Computed values

Formula; Symmetry; System; Method; Remark; Result
CrPd5Te; #123; -; DFT-HSE06; -; magnetic moment 0.00 μB per atom
MnRh2Pb4; #123; -; DFT-PBEsol; not the ground state; compression modulus 90 GPa
CsNa2NbO4; I-42m; -; optB88-vdW; -; electron band mass 0.61 mₑ
Co11Si5; Pm-3m; -; MACE-MPA-0 (machine-learned potential); -; lowest optical phonon frequency at Γ (imaginary shown as negative) 50.71 cm⁻¹
Ni2AgS4; #10; -2.4% biaxial strain in the (001) plane; PET-OMat-S (machine-learned potential); -; volume 16.9 Å³/atom
Pd3Al; #221; -; DFT-HSE06; -; computed band-gap energy 0.00 eV
AuAg; #11; on the lattice of AuIn; DFT-HSE06; -; computed band-gap energy 0.00 eV
C3H6N10O3; #1; at 8 GPa; DD-r2SCANH; -; computed lowest direct band-gap energy E_dir 3.307 eV